- rhombohedral ordered InGaSb<sub>0.5</sub>As<sub>0.5</sub>Bi (R3m): DFT-PBEsol density 6.439 g cm⁻³, mean nearest-neighbor separation 2.695 Å, unit-cell edge length a 4.504 Å, unit cell dimension c 86.64 Å, average distance between Sb and its 4 nearest neighbours 2.742 Å, average distance between As and its 4 nearest neighbours 2.644 Å
- monoclinic ordered Zn<sub>0.2</sub>Cd<sub>0.8</sub>S<sub>0.8</sub>Se<sub>0.2</sub> (Cm): DFT (r2SCAN) density 4.833 g cm⁻³, mean nearest-neighbor separation 2.475 Å, unit-cell edge length a 21.49 Å, unit-cell parameter b 4.103 Å, unit cell dimension c 5.845 Å, lattice angle β of the conventional cell 105.6 deg
- orthorhombic MoW<sub>2</sub>O<sub>9</sub> (Cmmm): DFT (r2SCAN) density 5.638 g cm⁻³, mean nearest-neighbor separation 1.898 Å, unit-cell edge length a 7.383 Å, unit-cell parameter b 12.78 Å, unit cell dimension c 3.795 Å, average distance between W and its 6 nearest neighbours 1.900 Å
- Au4Pb2As3Sb (Cm): DFT-PBEsol density 10.04 g cm⁻³, mean nearest-neighbor separation 2.527 Å, unit-cell edge length a 11.94 Å, unit-cell parameter b 3.542 Å, unit cell dimension c 12.11 Å, lattice angle β of the conventional cell 91.18 deg
- tetragonal ordered InSb<sub>0.5</sub>As<sub>0.5</sub> (I-42d): DFT-PBE density 6.845 g cm⁻³, mean nearest-neighbor separation 2.914 Å, unit-cell edge length a 8.094 Å, unit cell dimension c 6.315 Å, average distance between Sb and its 6 nearest neighbours 3.109 Å, average distance between As and its 6 nearest neighbours 2.957 Å
- ScAlBr2Cl4 (P-1): DFT-PBE density 3.099 g cm⁻³, mean nearest-neighbor separation 2.419 Å, unit-cell edge length a 6.242 Å, unit-cell parameter b 6.452 Å, unit cell dimension c 6.712 Å, average distance between Cl and its 2 nearest neighbours 2.445 Å
- SbI3Cl3F5 (P1): PBE+D3(BJ) density 3.622 g cm⁻³, mean nearest-neighbor separation 2.135 Å, avg. NN distance (Cl) 2.353 Å, avg. NN distance (F) 1.970 Å
- tetragonal Ca<sub>2</sub>CrWO<sub>8</sub> (I-4m2): DFT-PBE density 4.123 g cm⁻³, mean nearest-neighbor separation 1.841 Å, unit-cell edge length a 7.403 Å, unit cell dimension c 6.526 Å, average distance between Cr and its 4 nearest neighbours 1.659 Å, average distance between W and its 4 nearest neighbours 1.797 Å
- BiSbSn2O7 (Imma): DFT-PBE density 7.377 g cm⁻³, mean nearest-neighbor separation 2.148 Å, unit-cell edge length a 7.560 Å, unit-cell parameter b 7.571 Å, unit cell dimension c 10.70 Å, average distance between Bi and its 8 nearest neighbours 2.541 Å
- hexagonal ordered Ba<sub>1.5</sub>Sr<sub>0.5</sub>H<sub>3</sub>NSe<sub>6</sub> (P-6): DFT (r2SCAN) density 4.270 g cm⁻³, mean nearest-neighbor separation 1.907 Å, unit-cell edge length a 8.554 Å, unit cell dimension c 9.091 Å, average distance between Ba and its 15 nearest neighbours 3.555 Å, average distance between Sr and its 15 nearest neighbours 3.483 Å
- HfZr2S2Se2Te2 (C2): r2SCAN+D3(BJ) density 5.703 g cm⁻³, mean nearest-neighbor separation 2.648 Å, unit-cell edge length a 6.587 Å, unit-cell parameter b 11.41 Å, unit cell dimension c 6.508 Å, lattice angle β of the conventional cell 93.49 deg
- MgCo2O4 (Cmcm): DFT (LDA) density 5.970 g cm⁻³, mean nearest-neighbor separation 1.883 Å, unit-cell edge length a 2.774 Å, unit-cell parameter b 9.029 Å, unit cell dimension c 9.161 Å, average distance between Mg and its 8 nearest neighbours 2.206 Å
- orthorhombic TlPbBr<sub>3</sub> (Pnma): DFT-PBE density 5.979 g cm⁻³, mean nearest-neighbor separation 3.114 Å, unit-cell edge length a 9.505 Å, unit-cell parameter b 4.500 Å, unit cell dimension c 16.92 Å, average distance between Tl and its 9 nearest neighbours 3.656 Å
- Si2GeC (P-4m2): DFT-PBEsol density 3.907 g cm⁻³, mean nearest-neighbor separation 2.059 Å, average distance between Ge and its 4 nearest neighbours 2.333 Å, average distance between C and its 4 nearest neighbours 1.967 Å
- Sb8Te4SeS7 (Pm): PBE+D3(BJ) density 5.600 g cm⁻³, mean nearest-neighbor separation 2.632 Å, unit-cell edge length a 11.12 Å, unit-cell parameter b 3.983 Å, unit cell dimension c 11.97 Å, lattice angle β of the conventional cell 90.32 deg
- cubic ordered SrCd<sub>0.5</sub>Hg<sub>0.5</sub> (Fm-3m): DFT-PBE density 6.135 g cm⁻³, mean nearest-neighbor separation 3.501 Å, unit-cell edge length a 8.086 Å, average distance between Cd and its 8 nearest neighbours 3.501 Å, average distance between Hg and its 8 nearest neighbours 3.501 Å
- tetragonal ordered Rb<sub>0.5</sub>K<sub>0.5</sub>Bi<sub>2</sub> (I-4m2): DFT-PBEsol density 7.490 g cm⁻³, mean nearest-neighbor separation 3.485 Å, average distance between K and its 16 nearest neighbours 3.975 Å, average distance between Rb and its 16 nearest neighbours 3.975 Å
- monoclinic ordered Mg<sub>0.75</sub>Zn<sub>0.25</sub>GeTe<sub>3</sub> (Pm): DFT-PBEsol density 5.641 g cm⁻³, mean nearest-neighbor separation 2.772 Å, unit-cell edge length a 9.936 Å, unit-cell parameter b 4.298 Å, unit cell dimension c 13.51 Å, lattice angle β of the conventional cell 90.01 deg
- Si4GeC3 (P3m1): DFT-PBE density 3.417 g cm⁻³, mean nearest-neighbor separation 1.959 Å, unit-cell edge length a 3.050 Å, unit cell dimension c 13.33 Å, average distance between C and its 4 nearest neighbours 1.881 Å, average distance between Ge and its 4 nearest neighbours 2.917 Å
- tetragonal Li<sub>3</sub>TlTe<sub>2</sub>Se (P4/mmm): DFT-PBEsol density 4.762 g cm⁻³, mean nearest-neighbor separation 2.843 Å, unit-cell edge length a 5.873 Å, unit cell dimension c 5.655 Å, average distance between Te and its 6 nearest neighbours 2.900 Å, average distance between Se and its 6 nearest neighbours 2.900 Å
- Ga5AlSb5P (Cm): DFT-PBE density 4.951 g cm⁻³, mean nearest-neighbor separation 2.588 Å, unit-cell edge length a 22.39 Å, unit-cell parameter b 4.323 Å, unit cell dimension c 7.462 Å, lattice angle β of the conventional cell 109.4 deg
- triclinic ordered In<sub>0.25</sub>Ga<sub>0.75</sub>P<sub>0.75</sub>Sb<sub>0.125</sub>As<sub>0.125</sub> (P1): DFT (r2SCAN) density 4.681 g cm⁻³, mean nearest-neighbor separation 2.400 Å, unit-cell edge length a 6.957 Å, unit-cell parameter b 8.011 Å, unit cell dimension c 8.025 Å, average distance between As and its 4 nearest neighbours 2.478 Å
- cubic ordered Al<sub>0.25</sub>In<sub>0.75</sub>As (P-43m): DFT-PBE density 4.985 g cm⁻³, mean nearest-neighbor separation 2.571 Å, unit-cell edge length a 6.069 Å, average distance between In and its 4 nearest neighbours 2.669 Å, average distance between Al and its 4 nearest neighbours 2.512 Å
- monoclinic Bi<sub>2</sub>SbAsS<sub>4</sub>I<sub>4</sub> (Pm): PBE+D3(BJ) density 5.994 g cm⁻³, mean nearest-neighbor separation 2.712 Å, unit-cell edge length a 8.448 Å, unit-cell parameter b 4.042 Å, unit cell dimension c 10.15 Å, lattice angle β of the conventional cell 90.13 deg
- trigonal ordered InAs<sub>0.125</sub>P<sub>0.375</sub>Sb<sub>0.5</sub> (P3m1): DFT-PBE density 5.147 g cm⁻³, mean nearest-neighbor separation 2.673 Å, unit-cell edge length a 8.924 Å, unit cell dimension c 7.361 Å, average distance between P and its 4 nearest neighbours 2.652 Å, average distance between As and its 4 nearest neighbours 2.727 Å
- trigonal TaNb<sub>5</sub>O<sub>9</sub>Se<sub>3</sub> (P31m): PBE+D3(BJ) density 6.688 g cm⁻³, mean nearest-neighbor separation 2.151 Å, unit-cell edge length a 5.294 Å, unit cell dimension c 10.50 Å, average distance between Ta and its 3 nearest neighbours 1.967 Å, average distance between Nb and its 3 nearest neighbours 2.112 Å
- tetragonal ordered Hg<sub>0.5</sub>Cd<sub>0.5</sub>Te (I-42d): DFT-PBEsol density 6.871 g cm⁻³, mean nearest-neighbor separation 2.813 Å, unit-cell edge length a 6.498 Å, unit cell dimension c 13.01 Å, average distance between Hg and its 4 nearest neighbours 2.818 Å
- HfZrTi2Si8 (Cm): DFT-PBEsol density 5.431 g cm⁻³, mean nearest-neighbor separation 2.521 Å, unit-cell edge length a 7.177 Å, unit-cell parameter b 7.199 Å, unit cell dimension c 7.212 Å, lattice angle β of the conventional cell 104.4 deg
- tetragonal AgInI<sub>2</sub> (I4/mcm): DFT-PBEsol density 6.323 g cm⁻³, mean nearest-neighbor separation 2.999 Å, unit-cell edge length a 8.202 Å, unit cell dimension c 7.440 Å, average distance between In and its 14 nearest neighbours 3.722 Å
- Sr6AlInN6 (P-6): DFT-PBEsol density 4.579 g cm⁻³, mean nearest-neighbor separation 2.229 Å, unit-cell edge length a 7.663 Å, unit cell dimension c 5.359 Å, average distance between Al and its 3 nearest neighbours 1.861 Å, average distance between In and its 3 nearest neighbours 2.101 Å
- tetragonal ordered W<sub>0.5</sub>Mo<sub>0.5</sub>NbO<sub>5</sub> (P-4m2): DFT-PBEsol density 5.316 g cm⁻³, mean nearest-neighbor separation 1.810 Å, unit-cell edge length a 7.026 Å, unit cell dimension c 3.958 Å, avg. NN distance (Nb) 1.834 Å
- hexagonal Zr<sub>3</sub>CuAu<sub>3</sub>Pb<sub>2</sub> (P-62m): DFT-PBEsol density 12.63 g cm⁻³, mean nearest-neighbor separation 2.707 Å, unit-cell edge length a 7.072 Å, unit cell dimension c 4.075 Å, average distance between Cu and its 6 nearest neighbours 2.638 Å, average distance between Au and its 6 nearest neighbours 2.767 Å